DFT results

organosilicate glass (SiCOH) with two methyl groups to three Si (modelled as Si27C18O45H54), reaction Si-O + NH3 → Si-NH2 + H-O of one molecule with one Si-O bond, at one 1.63 Å bond picked for a low transition state, with the attacked Si bonded to 4 O, and the leaving O to 2 Si at an angle of 126° to the bond; r2SCAN+rVV10 (remark: barely checked against measurements; the glass is a bond-switching model; probably about 0.2 eV too low, to judge by coupled cluster on molecules); barrier height ΔE‡ relative to the infinitely separated molecule and glass: 0.93 eV; reaction barrier measured from the molecule's most stable state beside the bond: 1.34 eV
CoAl(001)/KNbO3(001)/CoAl(001) capacitor (P4mm film, Co-terminated electrodes) under short-circuit boundary conditions, 17 cation planes thick, ending in KO, CsCl-type CoAl strained to fit the film, abrupt single-domain model; LDA on r2SCAN+rVV10 geometries (remark: the same calculation in r2SCAN+rVV10 missed its lab check; sensitive to spin; carriers spilled into the film in r2SCAN+rVV10, so barriers and fields reflect a pinned band edge, not the interface; includes any change in the interface's bonding); Φn(P away from electrode) − Φn(P toward electrode): 0.64 eV